Computed values

crystal	symmetry	case	expt.	method	remark	result
CaThBr6	Pmma	two-dimensional (2D) nanosheet, layer number N = 1	-	HSE06+D3(BJ)	doubtful: a label or description may not fit the structure that was computed	computed band gap 3.27 eV
NbMoS2Se2	Cm	-	-	r2SCAN+D3(BJ)-ATM	-	ΔEf -1.01 eV per atom
corundum-type In2S3	-	-	In2S3 (β, I41/amd): smallest direct gap 2.03 eV (300 K, optical)	PBEsol+D3(BJ)	-	computed direct gap Eg,dir 0.558 eV
Nb6Mo5Rh(001) surface	Immm	6.8 Å thick	-	r2SCAN	-	DOS within ~0.2 eV of EF 1.144 states/eV per atom
Hg6Zn11FeSe18	P31m	-	-	r2SCAN+rVV10	doubtful: the moment doesn't fit the electron count, so bands are partly filled on this k-mesh	largest local magnetic moment (spin contribution) 3.487 μB
GeSi7C2	R3m	neutral vacancy on the Si sublattice (site 2 of 7), 30-atom cell, chemical potentials of the pure elements	-	TM	doubtful: it includes the strain energy of another functional's geometry	energy of formation 1.74 eV
Mn2Rh3Sb(10-10) surface	P-3m1	7.5 Å thick	-	HSE06	-	workfunction 4.25 eV
Sr3TaAl2O9	P-3m1	Ca substituting for Sr (site 2 of 2), 1 in 9	-	PBEsol	-	DOS within ~0.4 eV of EF 0.347 states/eV per atom
Ti3Mo2Pt(110) surface	P4/mmm	6.7 Å thick	-	HSE06	-	DOS within ~0.2 eV of EF 0.797 states/eV per atom
Ir4Al	-	(100) film, about 9 Å thick ({310} on the underlying cubic axes), with Co for the outermost Ir	-	HSE06	-	computed band gap 0.00 eV
Ca2Ga2O5	Ima2	Pb substituting for Ca, 1 in 8	-	r2SCAN	-	substitution energy 4.86 eV
Sc2ZnO4 spinel	-	S atom occupying an O lattice site, x_S = 3.12%	-	HSE06	-	computed largest gap near EF 4.029 eV; computed gap between the highest occupied and lowest unoccupied levels 4.029 eV
CoNiCu4(010) surface	Cm	6.1 Å thick	-	r2SCAN	-	computed band gap 0.00 eV
LiTaCoAl	F-43m	neutral vacancy on the Ta sublattice, supercell size: 32 atoms	-	PBEsol+DMFT	-	maximum long-time d-shell magnetic moment in the paramagnetic phase 0.159 μB; maximum equal-time d-shell moment 1.417 μB
CoCuAl2(110) surface	Fm-3m	6.1 Å thick	-	HSE06	-	computed band gap 0.00 eV
Pt3PdCo2Si6	Pmm2	-	-	r2SCAN	-	compression modulus 194 GPa
Ca3MgTi4O12	Pm	-	-	rigid-ion Morse (force field)	-	average volume per atom 11.0 A^3/atom
MnRhP(010) surface	Pnma	3.6 Å thick	-	PBEsol	-	workfunction 4.56 eV
Mg2GeSiN4	Pmn21	-	-	LDA	-	computed largest gap near EF 2.558 eV; computed gap between the highest occupied and lowest unoccupied levels 2.558 eV
Co3Cu(11-20) surface	R-3m	6.1 Å thick	-	r2SCAN	-	workfunction 4.51 eV
Ti3Co	Imm2	(100) surface, 5.7 Å film	-	PBEsol	-	surface energy per unit area 2.23 J m⁻²
SnSb3	Pmm2	neutral vacancy on the Sb sublattice (next to 6 Sb), Sn-rich environment, 32 atoms per supercell	-	r2SCAN	doubtful	energy of formation 1.26 eV
Cs4KAu5(110) surface	P4/mmm	11.7 Å thick	-	WC	-	conduction band minimum below the vacuum level 1.75 eV
CoTeO3(001) surface	Pnma	5.3 Å thick	-	r2SCAN+rVV10	not the ground state	conduction band minimum below the vacuum level 3.71 eV